First-principles data

Within DFT (PBE), a neutral H interstitial defect in HfTi$_{4}$N$_{5}$ (space group R$\bar{3}$m) (40-atom cell, from the pure elements) (remark: doubtful: it includes the strain energy of another functional's geometry) is found to have a formation energy of 2.03 eV.
Within DFT (PBEsol), a neutral Ga-on-Ru antisite in RuRhGa2 (space group Fm-3m) (32-atom cell, from the pure elements) (remark: doubtful) is found to have a formation energy of 1.12 eV.